Relaxed structures from a DFT study of these cases:
- C on O's site with added H near the interface of amorphous HfO2 on amorphous InGaZnO4
- C on O's site near the interface of amorphous HfO2 on amorphous InGaZnO4

They can include metastable forms and reference structures, such as a clean host or a free molecule. Learned potentials proposed many of the starting structures, and made any amorphous part.

A periodic cell (CGa20Hf40In20O159Zn20, charge +3, net moment 1 μB), relaxed in r2SCAN:
260
Lattice="11 0 0 0 11 0 0 0 26.3517" pbc="T T T"
O 7.828 1.065 0.052
O 6.012 8.442 0.085
In 1.73 9.365 0.183
O 5.188 0.117 0.44
O 4.4 5.721 0.427
Ga 0.912 4.38 0.717
O 3.42 8.304 0.668
In 9.497 2.2 0.786
Zn 5.235 2.035 0.936
O 10.429 5.635 0.898
O 0.174 8.05 1.145
Zn 6.893 7.401 1.442
O 7.626 9.795 1.538
O 7.153 5.379 1.591
In 9.719 9.711 1.749
In 1.927 1.131 1.847
In 4.895 9.585 1.791
O 0.788 10.351 1.866
O 0.836 2.944 2.044
O 1.827 5.448 2.022
Zn 7.272 0.625 2.055
Ga 8.969 5.47 2.087
In 3.607 6.645 2.126
O 8.719 7.4 2.105
O 3.695 2.249 2.187
O 6.575 2.438 2.4
O 9.3 0.864 2.522
Ga 0.636 6.86 2.485
O 9.224 3.685 2.64
Zn 6.033 4.242 2.681
O 5.344 7.732 2.762
O 3.287 10.548 2.792
Zn 2.897 3.829 2.92
O 1.986 7.904 3.173
O 5.868 10.873 3.384
O 4.503 4.943 3.499
Ga 1.759 9.733 3.473
Zn 4.323 1.054 3.675
O 10.427 6.057 3.677
Zn 8.009 2.615 3.829
In 0.077 3.958 3.795
O 10.123 9.326 4.011
O 1.248 0.652 4.071
In 8.882 7.618 4.189
In 10.16 0.606 4.458
O 7.639 5.949 4.533
O 1.955 4.027 4.636
In 5.702 7.041 4.691
Ga 6.818 10.347 4.833
O 3.586 6.748 5.017
O 7.178 8.579 5.021
O 8.132 0.665 5.186
O 10.186 2.716 5.19
O 6.804 3.237 5.202
O 3.766 1.827 5.373
O 1.996 9.493 5.398
In 3.649 4.713 5.599
Zn 10.984 9.102 5.876
Ga 7.275 4.822 5.959
Ga 2.897 8.055 5.99
In 2.042 0.709 6.069
Zn 5.442 2.123 6.144
O 5.939 0.012 6.335
O 5.623 5.597 6.343
O 10.869 10.921 6.372
C 0.141 7.336 6.719
O 4.498 8.432 6.863
Ga 10.63 2.907 6.965
O 1.345 7.009 6.957
Ga 7.745 0.904 7.057
O 8.394 4.901 7.427
Ga 4.818 10.127 7.502
O 1.044 1.859 7.628
O 3.351 4.431 7.641
O 0.054 4.517 7.705
Ga 9.898 5.985 7.684
O 3.105 10.777 7.711
O 6.472 2.144 7.776
O 9.176 2.065 7.764
Zn 5.457 6.955 7.756
O 8.459 10.461 7.976
In 10.392 0.242 8.423
Zn 1.706 5.054 8.406
O 7.125 7.27 8.66
O 0.623 9.46 8.819
In 7.867 3.389 8.939
O 5.714 10.376 9.078
Zn 2.046 2.155 9.218
Ga 4.342 4.441 9.291
O 4.486 6.356 9.33
In 7.556 9.16 9.283
Ga 2.354 9.993 9.26
O 10.246 6.655 9.418
Zn 5.546 1.365 9.479
O 3.975 2.616 9.592
O 6.168 4.436 9.983
O 3.617 8.847 9.954
Ga 10.897 8.341 10.119
O 2.329 5.395 10.206
O 2.193 0.423 10.343
O 7.206 1.903 10.318
O 10.14 0.88 10.358
In 6.34 6.565 10.558
Ga 3.132 7.106 10.607
O 9.258 9.043 10.61
O 8.963 3.946 10.666
Ga 9.605 5.668 10.855
O 1.393 2.728 10.967
Ga 4.923 9.806 10.991
O 1.397 7.909 11.115
O 6.461 8.722 11.098
O 5.07 0.625 11.32
In 8.404 0.631 11.398
Zn 0.66 0.583 11.582
In 3.414 1.832 11.631
Zn 6.854 3.354 11.723
Ga 1.699 4.369 11.726
O 8.161 6.447 11.653
O 4.547 6.775 11.936
O 10.973 5.164 11.958
O 3.53 3.918 12.141
In 9.86 3.228 12.534
In 8.603 8.445 12.59
O 0.215 9.914 12.56
O 4.288 9.506 12.75
O 7.954 2.149 12.908
Ga 4.486 5.219 12.913
Ga 1.034 8.312 12.994
O 8.057 10.482 13.034
O 6.219 4.543 13.142
O 10.779 1.522 13.179
O 2.64 0.976 13.34
O 10.379 7.453 13.383
Zn 5.516 8.248 13.401
O 2.002 6.664 13.462
O 1.18 3.886 13.611
Zn 7.751 5.816 13.775
O 7.2 7.649 13.871
O 9.364 4.607 14.033
Zn 10.267 10.701 13.985
Hf 0.215 5.705 14.168
Zn 3.267 10.285 14.171
Hf 1.427 2.081 14.492
Hf 7.413 0.963 14.633
O 4.259 5.489 14.735
O 1.86 8.85 14.713
O 5.644 2.247 15.047
O 4.71 8.211 15.221
Hf 2.986 7.101 15.269
Hf 5.683 4.219 15.407
O 8.957 10.877 15.405
O 0.66 0.304 15.516
O 8.407 2.36 15.731
O 7.332 5.229 15.727
O 6.073 10.825 15.705
O 2.87 2.599 15.841
O 1.64 5.634 15.844
O 0.069 2.791 15.916
O 10.188 6.018 15.936
O 3.354 10.706 16.065
Hf 9.189 4.257 16.225
Hf 4.51 1.258 16.508
Hf 9.988 1.159 16.586
Hf 5.827 9.035 16.724
Hf 1.295 9.73 16.72
O 7.504 8.063 16.916
O 2.393 7.858 17.116
O 10.798 8.265 17.127
O 5.356 4.25 17.322
Hf 1.765 3.364 17.477
Hf 0.592 6.416 17.461
O 10.882 4.335 17.652
O 5.046 7.397 17.82
O 10.479 10.609 17.834
O 5.835 1.453 18.022
O 8.301 4.616 17.987
Hf 6.773 6.099 18.109
Hf 9.034 8.77 18.127
O 9.329 2.005 18.3
O 3.461 2.273 18.253
O 2.243 10.264 18.345
O 5.118 9.895 18.497
O 2.114 5.146 18.554
O 7.965 10.423 18.56
O 1.02 1.99 18.654
Hf 3.528 8.502 18.983
Hf 5.204 3.216 19.135
O 8.115 7.183 19.171
Hf 9.836 3.804 19.322
O 10.589 6.112 19.322
Hf 9.654 0.447 19.639
Hf 6.306 0.25 19.735
Hf 2.545 0.852 19.667
O 5.845 5.296 19.663
O 1.655 7.769 19.662
O 9.968 8.891 19.976
O 6.835 2.504 20.135
O 4.551 1.278 20.357
Hf 1.393 5.765 20.375
O 0.496 0.174 20.608
O 8.651 4.807 20.569
O 4.269 7.599 20.618
O 2.983 9.922 20.595
O 0.438 4.034 20.733
O 9.68 2.221 20.763
O 4.153 3.846 20.766
O 8.095 0.186 20.921
Hf 9.26 6.738 20.897
Hf 0.793 9.124 21.012
O 2.265 1.999 21.371
O 5.966 9.934 21.427
Hf 4.681 5.732 21.553
Hf 7.513 3.554 21.697
O 0.169 7.032 21.746
O 7.87 7.849 21.836
Hf 0.377 2.242 21.857
O 2.56 5.956 21.983
Hf 4.162 9.239 22.223
Hf 4.114 2.349 22.29
O 6.517 5.229 22.265
Hf 7.874 9.793 22.379
O 2.062 8.705 22.594
O 10.044 9.562 22.561
O 4.013 0.238 22.817
O 6.151 2.425 22.855
O 8.975 5.715 22.889
O 5.064 7.42 23.078
O 8.695 2.946 23.229
O 4.153 4.302 23.183
Hf 1.52 6.976 23.432
O 0.613 0.831 23.451
O 0.403 3.414 23.513
Hf 7.256 6.746 23.541
O 8.508 0.16 24
O 7.266 8.776 24.119
O 3.261 2.147 24.284
Hf 9.716 4.44 24.312
Hf 10.393 10.438 24.334
O 6.112 0.302 24.525
Hf 7.314 1.984 24.52
O 3.914 9.288 24.508
O 0.09 6.053 24.617
O 2.939 6.34 24.706
Hf 4.118 0.262 24.833
O 5.876 5.863 24.847
O 0.592 8.657 24.884
Hf 1.206 2.092 24.988
Hf 4.001 4.363 25.141
O 8.466 6.363 25.303
Hf 4.556 7.44 25.258
O 8.295 3.569 25.618
O 5.59 3.09 25.698
Hf 7.254 10.046 25.773
O 10.787 0.834 25.923
O 10.782 3.386 25.932
Hf 10.133 7.303 25.875
O 9.295 9.303 25.9
O 2.288 3.697 26.028
O 2.38 0.429 26.11
Zn 6.866 4.799 26.118

A periodic cell (CGa20Hf40In20O159Zn20, charge +3, net moment 1 μB), relaxed in r2SCAN:
260
Lattice="11 0 0 0 11 0 0 0 26.3517" pbc="T T T"
O 7.843 1.015 0.055
O 6.068 8.384 0.119
In 1.794 9.309 0.229
O 4.532 5.633 0.409
O 5.185 0.057 0.463
Ga 0.963 4.433 0.741
In 9.443 2.25 0.822
O 3.445 8.184 0.78
Zn 5.267 2.016 0.974
O 10.457 5.669 0.951
O 0.305 8.024 1.193
Zn 7.067 7.626 1.639
O 7.632 9.771 1.563
O 7.25 5.507 1.734
In 1.915 1.104 1.812
In 4.79 9.563 1.834
In 9.712 9.643 1.836
O 0.736 10.391 1.829
Zn 7.264 0.6 2.039
O 1.946 5.538 1.999
O 0.987 3.012 2.08
O 3.715 2.106 2.175
In 3.876 6.433 2.196
O 6.715 2.448 2.288
Ga 9.065 5.586 2.26
O 8.866 7.533 2.377
Ga 0.759 6.862 2.548
O 9.262 0.915 2.589
O 9.291 3.73 2.647
Zn 6.253 4.219 2.839
O 5.438 7.78 2.82
Zn 2.892 3.682 2.93
O 3.16 10.434 2.935
O 4.53 4.682 3.407
O 5.841 10.88 3.355
O 1.851 8.014 3.515
Ga 1.403 9.86 3.586
Zn 4.221 0.943 3.72
O 10.532 6.023 3.704
Zn 8.132 2.555 3.815
In 0.121 3.932 3.826
O 10.337 9.449 3.996
O 1.188 0.77 4.114
In 10.13 0.583 4.56
O 1.991 4.065 4.647
O 7.743 6.075 4.616
In 9.209 7.656 4.563
O 3.789 6.679 4.655
In 5.899 7.267 4.803
Ga 6.851 10.434 4.796
O 6.773 3.357 5.013
O 7.4 8.739 5.042
O 8.118 0.779 5.199
O 10.129 2.745 5.192
Ga 2.883 8.112 5.172
O 3.736 1.865 5.352
In 3.743 4.712 5.525
O 1.877 9.574 5.555
Ga 7.272 4.865 5.929
Zn 5.457 2.193 6.021
In 2.001 0.842 6.112
O 5.91 0.119 6.241
O 5.616 5.648 6.306
O 4.551 8.485 6.407
O 10.856 10.998 6.497
Zn 0.153 9.101 6.559
Ga 10.531 3.095 6.946
C 1.703 7.22 6.861
Ga 7.696 0.985 7.068
Ga 4.77 10.115 7.301
O 0.064 4.805 7.392
O 8.389 4.926 7.394
Ga 9.779 6.23 7.495
O 0.997 2.087 7.631
O 3.334 4.416 7.568
O 6.444 2.261 7.679
Zn 5.305 7.067 7.668
O 3.098 10.83 7.677
O 9.151 2.179 7.785
O 1.933 7.115 7.975
O 8.435 10.586 8.009
Zn 1.637 4.769 8.432
In 10.333 0.426 8.498
O 7.012 7.333 8.554
O 0.578 9.454 8.663
In 7.771 3.466 8.921
O 5.658 10.357 8.879
Zn 2.038 2.134 9.233
Ga 4.29 4.459 9.231
O 4.41 6.39 9.221
In 7.467 9.213 9.197
Ga 2.348 9.99 9.183
O 10.207 6.679 9.292
Zn 5.467 1.299 9.396
O 3.938 2.626 9.578
O 3.572 8.839 9.922
O 6.097 4.482 9.965
Ga 10.841 8.343 10.016
O 2.349 5.269 10.178
O 2.086 0.396 10.272
O 7.114 1.934 10.261
O 10.065 0.94 10.442
In 6.283 6.614 10.475
Ga 3.078 7.068 10.534
O 9.222 9.072 10.521
O 8.95 3.951 10.607
Ga 9.598 5.673 10.761
O 1.354 2.681 10.995
O 1.329 7.876 11.019
O 6.425 8.767 11.035
Ga 4.816 9.749 11.086
O 5.011 0.561 11.248
In 8.255 0.632 11.358
O 8.14 6.462 11.533
Zn 0.63 0.605 11.608
In 3.416 1.798 11.614
Zn 6.773 3.347 11.69
Ga 1.684 4.326 11.741
O 4.498 6.692 11.818
O 10.952 5.153 11.895
O 3.488 3.846 12.227
In 9.813 3.213 12.472
In 8.549 8.43 12.491
O 0.227 9.918 12.55
O 4.144 9.323 12.767
O 7.888 2.145 12.882
Ga 4.466 5.204 12.872
Ga 1.008 8.296 12.931
O 8.061 10.474 13.018
O 6.197 4.53 13.13
O 10.722 1.533 13.219
O 2.585 0.956 13.313
O 10.339 7.451 13.319
O 1.968 6.671 13.414
Zn 5.488 8.237 13.49
O 1.122 3.89 13.612
Zn 7.735 5.796 13.732
O 7.191 7.619 13.806
Zn 10.204 10.676 13.945
O 9.337 4.596 13.997
Hf 0.175 5.717 14.125
Zn 3.212 10.266 14.136
Hf 1.383 2.075 14.474
Hf 7.395 0.969 14.624
O 4.248 5.517 14.697
O 1.801 8.827 14.73
O 5.624 2.251 15.043
Hf 2.953 7.116 15.244
O 4.694 8.193 15.326
Hf 5.652 4.232 15.391
O 8.925 10.868 15.401
O 0.632 0.29 15.52
O 8.392 2.351 15.73
O 7.315 5.216 15.716
O 6.053 10.831 15.709
O 2.844 2.591 15.832
O 1.622 5.651 15.813
O 0.06 2.772 15.935
O 10.173 6.009 15.914
O 3.323 10.716 16.031
Hf 9.174 4.255 16.206
Hf 4.467 1.258 16.475
Hf 9.969 1.138 16.578
Hf 1.283 9.716 16.713
Hf 5.834 9.043 16.75
O 7.508 8.056 16.938
O 2.388 7.839 17.129
O 10.789 8.251 17.145
O 5.34 4.22 17.317
Hf 0.589 6.401 17.446
Hf 1.749 3.347 17.473
O 10.877 4.335 17.642
O 10.464 10.598 17.844
O 5.076 7.434 17.917
O 5.796 1.405 18.039
O 8.304 4.613 17.982
Hf 6.792 6.097 18.132
Hf 9.039 8.76 18.156
O 9.338 1.996 18.311
O 3.459 2.245 18.25
O 2.253 10.256 18.34
O 2.109 5.131 18.546
O 5.117 9.906 18.527
O 7.957 10.414 18.6
O 1.021 1.991 18.681
Hf 3.503 8.494 19.014
Hf 5.197 3.212 19.145
O 8.127 7.167 19.193
Hf 9.846 3.8 19.324
O 10.598 6.094 19.333
Hf 9.661 0.447 19.653
Hf 2.54 0.83 19.681
O 5.84 5.275 19.664
O 1.656 7.76 19.693
Hf 6.328 0.231 19.807
O 9.977 8.88 20.002
O 6.834 2.47 20.13
O 4.548 1.249 20.368
Hf 1.407 5.752 20.382
O 0.496 0.165 20.621
O 8.649 4.783 20.572
O 2.981 9.909 20.616
O 0.446 4.022 20.742
O 4.267 7.591 20.654
O 9.668 2.226 20.793
O 4.154 3.823 20.773
Hf 9.285 6.704 20.92
O 8.123 0.177 20.963
Hf 0.787 9.11 21.064
O 2.267 1.98 21.387
O 5.989 9.917 21.45
Hf 4.705 5.708 21.57
Hf 7.543 3.502 21.715
O 0.191 7.01 21.768
O 7.903 7.829 21.849
Hf 0.38 2.234 21.88
O 2.578 5.918 21.996
Hf 4.177 9.197 22.249
Hf 4.118 2.321 22.308
O 6.549 5.193 22.259
Hf 7.929 9.771 22.415
O 2.095 8.671 22.621
O 10.091 9.542 22.599
O 4.026 0.199 22.837
O 6.158 2.377 22.842
O 9.01 5.69 22.897
O 5.095 7.389 23.099
O 4.186 4.272 23.189
O 8.667 2.949 23.309
O 0.615 0.826 23.469
O 0.383 3.403 23.539
Hf 7.297 6.715 23.546
Hf 1.567 6.936 23.461
O 8.529 0.101 24.034
O 7.296 8.735 24.134
O 3.256 2.12 24.288
Hf 9.701 4.447 24.381
Hf 10.416 10.436 24.395
O 6.123 0.267 24.543
Hf 7.262 1.998 24.584
O 0.134 6.03 24.647
O 3.94 9.247 24.571
O 2.991 6.312 24.735
O 5.946 5.815 24.842
Hf 4.128 0.234 24.858
O 0.632 8.641 24.923
Hf 1.192 2.114 25.003
Hf 4.054 4.305 25.15
O 8.539 6.328 25.315
Hf 4.623 7.392 25.3
O 5.591 2.98 25.665
O 8.265 3.581 25.702
Hf 7.264 10.008 25.782
O 10.775 0.885 25.93
Hf 10.212 7.29 25.919
O 10.796 3.421 25.99
O 2.311 3.7 26.03
O 9.326 9.261 25.96
O 2.383 0.375 26.115
Zn 6.959 4.957 26.252

A periodic cell (CGa20Hf40In20O159Zn20, charge +3, net moment 1 μB), relaxed in r2SCAN:
260
Lattice="11 0 0 0 11 0 0 0 26.3517" pbc="T T T"
O 7.905 1.078 0.087
O 6.098 8.457 0.108
In 1.785 9.357 0.209
O 5.257 0.102 0.47
O 4.501 5.69 0.488
Ga 0.952 4.404 0.711
O 3.474 8.285 0.708
In 9.572 2.218 0.835
Zn 5.272 2.026 0.91
O 10.472 5.683 0.943
O 0.274 8.038 1.15
O 7.306 5.556 1.619
Zn 7.098 7.629 1.572
O 7.715 9.788 1.562
In 4.888 9.586 1.809
In 1.939 1.11 1.859
In 9.77 9.612 1.859
O 0.778 10.343 1.901
Zn 7.311 0.624 2.047
O 0.867 2.936 2.026
O 1.927 5.452 1.976
O 3.721 2.216 2.137
In 3.714 6.64 2.196
Ga 9.078 5.567 2.264
O 6.58 2.452 2.384
Zn 6.112 4.295 2.424
O 8.883 7.535 2.398
Ga 0.726 6.823 2.48
O 9.299 3.719 2.604
O 9.278 0.95 2.687
Zn 2.954 3.826 2.825
O 5.454 7.766 2.762
O 3.278 10.539 2.823
O 2.032 7.878 3.238
O 4.619 4.848 3.421
O 5.94 10.853 3.396
Ga 1.71 9.702 3.513
Zn 4.415 1.071 3.599
Zn 8.124 2.57 3.712
O 10.558 5.991 3.699
In 0.142 3.879 3.828
O 1.27 0.704 4.087
O 10.437 9.343 4.247
O 7.853 5.819 4.491
In 9.183 7.58 4.532
In 10.234 0.575 4.619
O 2.047 4.035 4.558
In 5.96 6.94 4.605
Ga 6.905 10.25 4.813
O 3.855 6.739 4.851
O 7.32 8.503 5.018
O 10.075 2.767 5.234
O 7.022 2.999 5.246
O 8.271 0.419 5.334
O 3.873 1.873 5.313
O 2.225 9.533 5.399
In 3.784 4.683 5.477
Ga 3.168 8.047 5.84
Ga 7.433 4.64 5.857
In 2.26 0.674 5.964
Zn 5.563 2.028 6.095
O 5.828 5.475 6.277
Zn 0.324 9.202 6.254
O 5.99 10.928 6.308
O 0.217 0.155 6.605
C 0.67 7.26 6.693
O 4.723 8.355 6.806
O 1.931 7.047 6.94
Ga 10.052 3.18 7.02
O 10.955 6.244 6.954
Ga 7.722 0.691 7.13
O 8.658 4.581 7.345
O 3.407 4.501 7.484
Ga 4.904 10.024 7.505
Zn 5.544 6.793 7.686
O 3.248 10.838 7.68
Ga 9.03 6.445 7.784
O 6.399 1.945 7.856
O 9.059 1.899 7.905
O 0.609 3.449 7.894
Zn 1.617 5.106 8.023
O 8.545 10.248 7.977
O 7.366 7.062 8.516
In 10.356 0.136 8.63
O 0.616 9.248 8.711
Zn 1.69 2.467 9.142
In 7.619 3.11 9.142
O 5.818 10.256 9.07
Ga 4.171 4.481 9.221
Ga 2.353 10.185 9.239
Zn 5.115 1.259 9.302
O 4.535 6.372 9.253
In 7.589 9.017 9.32
O 10.093 6.523 9.356
O 3.686 2.691 9.504
O 1.22 0.606 9.558
O 3.424 8.763 9.816
O 6.042 4.377 9.946
O 2.28 5.296 9.99
Ga 10.896 8.168 10.021
O 3.807 0.212 10.469
O 9.669 0.884 10.49
Ga 3.021 7.028 10.456
O 6.547 1.785 10.601
O 9.289 8.904 10.627
O 8.836 3.808 10.684
In 6.211 6.426 10.689
Ga 9.498 5.542 10.813
Ga 4.758 9.617 10.889
O 6.354 8.557 10.96
O 1.288 2.649 11.075
O 1.316 7.733 11.099
In 7.969 0.561 11.496
Zn 0.382 0.701 11.478
In 3.275 1.907 11.547
O 8.1 6.362 11.649
Ga 1.617 4.381 11.667
O 4.36 6.733 11.823
Zn 6.552 3.292 11.879
O 10.897 5.107 11.907
O 3.461 3.969 12.066
O 0.332 9.971 12.483
In 9.721 3.158 12.572
In 8.663 8.394 12.613
O 4.491 9.68 12.721
Ga 1.073 8.307 12.939
O 7.827 2.119 12.974
Ga 4.291 5.307 12.956
O 6.065 4.619 13.132
O 7.727 10.353 13.087
O 10.791 1.555 13.235
O 2.757 1.075 13.341
O 10.426 7.486 13.4
O 2.015 6.659 13.454
O 1.213 3.936 13.614
Zn 5.725 8.572 13.568
Zn 7.707 5.773 13.778
O 7.267 7.621 13.876
O 9.361 4.595 14.032
Zn 10.47 10.69 14.004
Zn 3.324 10.331 14.129
Hf 0.222 5.707 14.177
Hf 1.483 2.143 14.487
Hf 7.418 0.91 14.711
O 1.901 8.893 14.655
O 4.208 5.521 14.779
O 5.658 2.247 15.095
Hf 3.003 7.179 15.273
O 4.733 8.262 15.277
O 9.058 10.867 15.315
Hf 5.617 4.223 15.444
O 0.732 0.327 15.509
O 7.316 5.153 15.688
O 8.454 2.325 15.753
O 1.634 5.701 15.83
O 6.1 10.808 15.781
O 2.914 2.649 15.862
O 0.13 2.796 15.937
O 10.179 6.005 15.937
O 3.357 10.732 16.049
Hf 9.18 4.25 16.238
Hf 10.041 1.161 16.567
Hf 4.527 1.254 16.555
Hf 1.348 9.753 16.737
Hf 5.849 9.007 16.81
O 7.534 8.034 16.948
O 2.423 7.894 17.121
O 10.828 8.269 17.126
O 5.366 4.277 17.367
Hf 1.786 3.361 17.509
Hf 0.604 6.419 17.459
O 10.901 4.343 17.66
O 10.532 10.617 17.816
O 5.086 7.39 17.903
O 5.875 1.467 18.046
O 8.311 4.626 17.994
Hf 9.069 8.754 18.149
Hf 6.777 6.111 18.176
O 9.377 2.004 18.29
O 3.489 2.264 18.273
O 2.283 10.282 18.363
O 5.131 9.916 18.541
O 2.135 5.155 18.555
O 8.006 10.416 18.552
O 1.05 1.999 18.699
Hf 3.57 8.502 19.028
Hf 5.235 3.208 19.166
O 8.148 7.19 19.213
Hf 9.866 3.802 19.331
O 10.623 6.124 19.339
Hf 9.708 0.447 19.631
Hf 6.348 0.258 19.749
Hf 2.59 0.851 19.701
O 5.877 5.291 19.725
O 1.699 7.776 19.689
O 10.021 8.916 19.984
O 6.876 2.505 20.156
O 4.593 1.285 20.384
Hf 1.428 5.771 20.386
O 0.538 0.18 20.629
O 8.687 4.805 20.582
O 3.024 9.928 20.624
O 0.469 4.039 20.743
O 4.308 7.605 20.667
O 9.718 2.219 20.763
O 4.184 3.841 20.799
O 8.152 0.182 20.916
Hf 9.31 6.73 20.922
Hf 0.835 9.128 21.049
O 2.306 2 21.401
O 6.022 9.945 21.452
Hf 4.724 5.724 21.589
Hf 7.555 3.55 21.717
O 0.22 7.038 21.767
Hf 0.414 2.236 21.864
O 7.931 7.864 21.853
O 2.601 5.937 22.001
Hf 4.222 9.235 22.249
Hf 4.157 2.348 22.321
O 6.567 5.229 22.294
Hf 7.935 9.812 22.393
O 2.126 8.696 22.617
O 10.109 9.57 22.588
O 4.065 0.232 22.844
O 6.195 2.425 22.872
O 9.025 5.722 22.901
O 5.13 7.422 23.106
O 8.737 2.942 23.249
O 4.208 4.302 23.222
O 0.652 0.838 23.472
O 0.45 3.412 23.518
Hf 7.302 6.767 23.54
Hf 1.599 6.966 23.454
O 8.561 0.153 24.034
O 7.313 8.791 24.128
O 3.298 2.129 24.305
Hf 9.771 4.434 24.309
Hf 10.443 10.447 24.369
O 3.98 9.281 24.54
O 6.167 0.318 24.56
Hf 7.334 2.025 24.566
O 0.16 6.039 24.625
O 3.016 6.354 24.747
Hf 4.171 0.257 24.853
O 5.939 5.869 24.87
O 0.66 8.656 24.895
Hf 1.258 2.11 24.997
Hf 4.09 4.368 25.185
O 8.531 6.403 25.306
Hf 4.636 7.448 25.305
O 8.337 3.607 25.63
O 5.648 3.057 25.68
Hf 7.326 10.055 25.777
O 10.825 3.415 25.936
Hf 10.226 7.308 25.872
O 9.362 9.289 25.931
O 10.851 0.861 25.955
O 2.343 3.712 26.032
O 2.433 0.398 26.138
Zn 7.09 5.001 26.131
